DFT results

| compound | symmetry | system | functional | remark | result |
|---|---|---|---|---|---|
| Cu(100) + 3.9 Cl/nm² (adsorbed on the bare surface) | - | removal of one surface atom as CuCl(g), surface area of 1.01 nm² per cell | r²SCAN+rVV10 | not checked against measurements; an upper bound | ΔE_rem (minimum over sites found, any ligands supplied by the surface) 4.59 eV |
| F* on clean Rh(111) | - | areal density of adsorbates: 1.01 nm⁻² | rev-vdW-DF2 | the same calculation in r2SCAN+rVV10 missed its lab check | adsorption energy, negative when adsorption is favourable -3.79 eV; ΔE_ads relative to ½ F2(g) -2.61 eV |
| W adatom on a free-standing 1H-TaS2 monolayer with a V_S2 column vacancy (top and bottom S of the same column missing) | - | adatom at its binding site | rev-vdW-DF2 | - | QTAIM charge of W 0.10 e; Hirshfeld magnetic moment of W 0.20 Bohr magnetons; M_tot 0.51 Bohr magnetons; nearest-neighbour W–S distance 2.44 Å; nearest-neighbour W–Ta distance 2.51 Å |
| NH2/NH3-terminated AlN(0001), with NH2 on 3/4 and NH3 on 1/4 of the topmost Al atoms | - | reaction N-H* + Ru(C6H6)(chd) → N-Ru(C6H6)(chd·H)* (Ru(C6H6)(chd) = (benzene)(1,3-cyclohexadiene)ruthenium), cell footprint 1.00 nm², gas pressure set to 10 Pa | transition-state theory on r²SCAN+rVV10 | this method missed its lab check on sticking probabilities; a lower path may exist; the polar slab has an unscreened field | log10 of the pre-exponential factor for the reaction from the adsorbed state in s⁻¹ at 250 °C 11.7; log10 k_fwd (k_fwd in s⁻¹, adsorbed reactant) at 250 °C -10.0 |
| H/Ge(100)-(2×1) at 1 ML coverage (one H on each dimerized Ge) | - | band of the symmetric C-H stretch of CH3 bonded to N (6 modes per cell) at the reacting site after the step Ge-H* + Hf(NMe2)4 → Ge-Hf(NMe2)3* + HNMe2, in-plane cell area of 1.3 nm² | PBEsol | not checked against measurements; the product may have lower forms | surface-normal component of the infrared intensity per cell 70 km/mol |
| beryllium-doped Hf0.5Zr0.5O2, antipolar orthorhombic phase (Pbca), 6.25% of cation sites doped, 3.12% of oxygen sites vacant as compensation | - | 0 GPa, Hf15Zr15Be2O62 quasirandom supercell, single configuration | HSE06 on r²SCAN+rVV10 geometries | not checked against measurements | energy relative to the polar orthorhombic Pca2_1 phase 9.2 meV per formula unit |
| gas-phase reaction Mo(vinyl)F5 → MoF5 + vinyl | - | - | a collision-limit estimate on CCSD(T)//PBE0-D3(BJ) | not checked against measurements | log10 of an upper bound on the high-pressure rate constant in s⁻¹ at 200 °C 4.7; log10 of an upper bound on the high-pressure rate constant in s⁻¹ at 300 °C 7.3; log10 of an upper bound on the high-pressure rate constant in s⁻¹ at 400 °C 9.2 |
| amorphous In-Ga-Zn-O (In:Ga:Zn = 3:1:2) | - | O atom (bonded to 2 In and 1 Zn; 3.42 Å from the defect) at an O vacancy (charge 0; the missing O was bonded to 1 In, 2 Ga and 1 Zn; nearest metals In at 1.7 Å, Ga at 2.0 Å, Zn at 2.1 Å, Ga at 2.2 Å and In at 3.7 Å) | r2SCAN | such values missed their lab check; a learned potential made the glass; it may ionize in a larger cell | ¹⁷O quadrupole coupling constant (C_Q) 5.11 MHz; ηQ 0.31 |
| amorphous HfO2 between TiN(111) electrodes with 5.2 more O per nm² | - | N atom (bonded to 6 Ti at 2.12 to 2.16 Å; 3.6 Å into the electrode from the electrode's outer plane) in a stack | LAK ΔSCF on r²SCAN geometries | atoms' shifts narrowly missed their lab check; one small model of the interface; the stack has a lower, rebuilt form | N 1s CEBE (zero at EF, scale calibrated to one measured line) 396.99 eV; N 1s binding energy shift relative to the average peak position in the electrode interior 0.00 eV |
| Co | P6_3/mmc, #194 | freestanding 0.2 nm thick membrane with (0001) surface orientation, made, conduction along [1-100] at 300 K, thickness of 1 atomic plane | r²SCAN on rescaled PBEsol geometries | not checked against measurements | width-normalised Sharvin conductance GSh/W 6.13 G₀/nm; ballistic electrical conductance divided by cross-section area 2.38 ×10¹⁵ S/m²; ballistic conductance per unit area normalised by its bulk value 2.31; conductivity relative to bulk at the same constant relaxation time 2.42; percentage of ballistic conductance carried by majority-spin electrons 27 % |
| corundum (Al2O3) | - | H_i–La_Al, charge -1, C1 symmetry, local vibrational mode: the 3rd highest of 3 | HSE06 at r²SCAN's lattice | - | harmonic wavenumber for a supercell of 80 lattice sites with single-k-point sampling 1209 cm^-1 |
| Lu-doped wurtzite Al0.83Sc0.17N with Lu on 2.08% of cation sites | - | σ = 0, Al39Sc8LuN48 SQS (one configuration), lowest path found for P reversal of 48 f.u., no constraint on the path | HSE06 on r²SCAN+rVV10 geometries | - | calculated energy gap (at the transition state) 4.56 eV |
| LaSi2 | I4_1/amd, #141 | off-stoichiometric, +0.2 at.% Si | r²SCAN + dilute-defect thermodynamics | this method missed its lab check on diffusion in compounds; a lower path may exist | effective activation energy for La-vacancy-mediated diffusion in the basal plane at 300 °C (formation + migration) 3.32 eV; total effective activation energy for diffusion perpendicular to the c axis by vacancy pairs (divacancies) at 300 °C, formation plus migration 2.97 eV; effective activation energy for La interstitial-mediated diffusion in the basal plane at 300 °C (formation + migration) 8.97 eV; effective activation energy for Si interstitial-mediated diffusion in the basal plane at 300 °C (formation + migration) 2.95 eV |
| TiO2/HfO2 superlattice (rutile phase, (001) stacking) | - | period of 3 + 3 cation planes, relaxed to zero stress, Pm | DD-PBE0 on r²SCAN+rVV10 geometries | not checked against measurements; functionals give different space groups | calculated energy gap 3.83 eV |
| 3C-SiC | F-43m | Mg on C's site, charge +4, Mg relaxed off the site, like an interstitial beside a vacancy, no free-carrier scattering, 1e20 defects/cm³ | PBEsol (partly with r²SCAN force constants) + T-matrix and Boltzmann transport | the same calculation in r2SCAN missed its lab check on dopants that give free carriers; the defect's scattering is probably a little low; may not be converged in the phonon mesh; from a small supercell, whose images affect the defect strongly | phonon heat conductivity at a temperature of 200 K 223 W/(m·K); phonon heat conductivity at a temperature of 400 K 132 W/(m·K); phonon heat conductivity at a temperature of 600 K 96.8 W/(m·K) |
| amorphous SiO2 with 4.1 OH/nm² | - | reaction [C4H12NSi]* + Ru(cymene)(chd) → [C4H12NSi]Ru(cymene)* + chd (Ru(cymene)(chd) = (1,3-cyclohexadiene)(p-cymene)ruthenium) at a full inhibitor layer of bis(dimethylamino)dimethylsilane (bound by SiMe2(NMe2)2 + H* → SiC4H12N* + C2H7N; 2.1 per nm²), cell footprint 1.45 nm², gas pressure set to 10 Pa | transition-state theory on rev-vdW-DF2//r²SCAN+rVV10 | not checked against measurements; a spectator ligand has slipped on or left its metal; no saddle was found; one patch of a glass that a learned potential made; the products lie above the transition state; the slab has a lower form; with estimated vibrations | log10 of the site-normalised net rate (s⁻¹) at 150 °C, parallel reactions not considered -30.2; log10 of the site-normalised net rate (s⁻¹) at 250 °C, parallel reactions not considered -24.4; log10 of the site-normalised net rate (s⁻¹) at 350 °C, parallel reactions not considered -20.5 |
| clean (-111) face of ZrO2 in the monoclinic phase | - | Cl atom (in Cl3Hf; bonded to Hf) of the adsorbed product of the step HfCl4 → HfCl3* + Cl*, adsorbed at an areal density of 0.75/nm² | r²SCAN ΔSCF on r²SCAN+rVV10 geometries | its lab check passed, but had no case like this; the product may have lower forms | Cl 2p3/2 core ionization energy (relative to the vacuum level of the surface with no adsorbate, calibrated using one experimental peak) 204.40 eV |
| cyclic CH2CH2CHCHCH adsorbed on the Si-terminated (10-11) surface of hexagonal MoSi2 | - | - | optB88-vdW//rev-vdW-DF2 | the same calculation in rev-vdW-DF2 missed its lab check | formation energy ΔEf with respect to gaseous CH4 and H2 4.28 eV |
| gas-phase reaction W(NH2)6 → W(NH2)5 + NH2 | - | - | ωB97M(2)//PBE0-D3(BJ) | not checked against measurements | bond dissociation enthalpy at 298 K 230.0 kJ/mol |
| Lu-doped tetragonal (P42/nmc) HfO2 with Lu on 12.5% of cation sites and compensating vacancies on 3.12% of O sites | - | 0 GPa, Hf28Lu4O62 quasirandom supercell, single configuration | r²SCAN+rVV10 | not checked against measurements | shortest pseudocubic lattice parameter 5.077 Å; intermediate axis length of the pseudocubic unit cell 5.081 Å; longest edge of the pseudocubic cell 5.125 Å |
| amorphous Si3N4 with an amorphous Al2O3 overlayer | - | Al atom (bonded to 4 O at 1.72 to 1.82 Å; 5.3 Å into the amorphous Al2O3 from the interface) in a stack | HSE06 | one small model of the interface | IAO atomic charge of aluminum in the electronic ground state 1.39 e |
| pristine (100) surface of TiN | - | reaction Ru(EtCp)(dmpd) → Ru(EtCp)* + dmpd* (Ru(EtCp)(dmpd) = (2,4-dimethylpentadienyl)(ethylcyclopentadienyl)ruthenium) at a full inhibitor layer of aniline (bound by aniline → C6H6N* + ½ H2; 4.5 per nm²), less one molecule per cell,, cell footprint 1.78 nm², gas pressure set to 10 Pa | transition-state theory on rev-vdW-DF2//r²SCAN+rVV10 | not checked against measurements; a structure isn't fully relaxed; from a constrained structure, not a true saddle; its electronic state is in doubt; the inhibitors move aside, over an unknown barrier; with estimated vibrations | Arrhenius activation energy at 250 °C, relative to the adsorbed state 4.36 eV; log10 k_fwd (k_fwd in s⁻¹, adsorbed reactant) at 250 °C -28.4 |
| bare (110)-oriented tungsten surface | - | Ga atom (in CH3Ga; bonded to C, and to 4 W of the surface) of reacted GaMe3 (split into CH3Ga (on W) and 2 × CH3 (on W)), adsorbed at an areal density of 0.88/nm² | r²SCAN+rVV10 | other products may be lower | d(Ga–C) 1.96 Å; closest Ga–W contact distance to the surface 2.57 Å; d_max(Ga–W_surf) 3.06 Å; vertical distance above the highest heavy atom of the adsorbate-free surface 2.0 Å |
| the gas-phase reaction Mo(MeCp)(CO)2(NO) + Si(NH2)4 → Mo(NH2)(CO)2(NO) + Si(NH2)3(cyclo[C(CH3)CHCHCHCH]) | - | second reactant: a molecular model of an amino group; surface modeled: silicon nitride | ωB97M-V//ωB97X-D3(BJ) | not checked against measurements; another of the model's groups binds in the highest saddle, which may lie too low | relative enthalpy ΔH of the singlet TS in step 1 of 2 at 298 K (separated reactants as zero) 154.7 kJ/mol |
| the gas-phase reaction GeEt4 → GeEt3 + Et | - | - | r²SCAN-D4//PBE0-D3(BJ) | - | bond dissociation enthalpy at 298 K 289.8 kJ/mol |
| bare silicon (100) with p(2×2) dimer buckling | - | one impact of a neutral 50 eV Ar atom, arriving at 90° to the surface plane, directed at a point 0.1 Å from the highest silicon atom, line of approach 0.10 Å from top Si and 1.82 Å from Si 1.4 Å down from the top, target at 0 K, depths beneath the host's outermost atom, negative toward the vacuum | r²SCAN molecular dynamics | one trajectory, not a mean | projectile depth at 33.1 fs -0.56 Å; projectile depth at 65.4 fs -0.04 Å; projectile depth at 148.3 fs 0.52 Å; projectile depth at 226.3 fs 0.09 Å; projectile depth at 283.3 fs -0.99 Å; projectile depth at 337.3 fs -2.17 Å |
| Al3Sc | Pm-3m | free-standing 1.02 nm thick (100) film, 5 atomic layers, both faces Al-terminated, with 6 Cl atoms/nm² adsorbed in an ordered layer on the top face | r2SCAN | - | relaxed d_1,2 (top layer = 1) 1.956 Å; relaxed d_2,3 (top layer = 1) 2.035 Å; relaxed d_3,4 (top layer = 1) 2.051 Å |
| gaseous SrS | - | name: strontium monosulfide | ωB97M-V without VV10//ωB97X-D3(BJ) | not checked against measurements | static electronic polarizability (αxx + αyy + αzz)/3 13.5 Å3 |
| amorphous In-Ga-Zn oxide (In:Ga:Zn = 1:3:6) | - | O atom (bonded to 2 Ga and 1 Zn; 3.32 Å from the defect) at an O vacancy holding two H (charge +2; as one H on metal and a hydroxyl; the missing O was bonded to 1 Ga and 3 Zn; nearest metals Ga at 1.7 Å, Zn at 2.0 Å, Zn at 2.1 Å, Zn at 2.4 Å and Ga at 3.3 Å) | r2SCAN | such values missed their lab check; a learned potential made the glass; includes a lasting rearrangement of the glass | ¹⁷O quadrupole coupling constant (C_Q) 5.53 MHz; ηQ 0.44 |
| amorphous GaZnO_x (Ga/Zn = 1/1) | - | O atom (bonded to 2 Ga and 2 Zn; 2.71 Å from the defect) at an O vacancy holding one H (charge +1; as H on metal; the missing O was bonded to 2 Ga and 1 Zn; nearest metals Zn at 1.9 Å, Ga at 2.1 Å, Ga at 2.2 Å, Ga at 3.2 Å and Zn at 3.2 Å) | r2SCAN | such values missed their lab check; a learned potential made the glass | ¹⁷O quadrupole coupling constant (C_Q) -2.36 MHz; ηQ 0.83 |
| beta-Ga2O3 | - | V_Ga–Si_Ga, charge-state-specific ground-state geometry | HSE06 | not checked against measurements | formation energy change ΔE_form at the VBM for defect charge -2 and a -1.5% hydrostatic change in cell volume -85 meV; formation energy change ΔE_form at the VBM for defect charge -2 and a +1.5% hydrostatic change in cell volume 66 meV; formation energy at -2% (001) biaxial strain relative to the unstrained crystal, charge state -2, Fermi level at the valence band maximum -459 meV; formation energy at +2% (001) biaxial strain relative to the unstrained crystal, charge state -2, Fermi level at the valence band maximum 98 meV; ΔE^f (q = -2, EF = Ev, σ ∥ [100], ε = -1%) 83 meV; ΔE^f (q = -2, EF = Ev, σ ∥ [100], ε = +1%) -99 meV |
| BaNiSn3 | I4mm, #107 | r2SCAN lattice parameters and atomic positions | PBEsol + Boltzmann transport with a constant relaxation time | the same calculation in r2SCAN missed its lab check on Hall coefficients for a constant mean free path | ordinary Hall coefficient for B ∥ a and ωcτ ≪ 1 at 295 K (RH < 0 for electrons) 3.43 ×10⁻¹⁰ m³/C; 295 K low-field ordinary Hall coefficient (B along c, electrons negative, holes positive) 4.70 ×10⁻¹⁰ m³/C; ordinary Hall coefficient R0 in the weak-field limit at 295 K, averaged over directions (negative for electron-like carriers) 3.85 ×10⁻¹⁰ m³/C |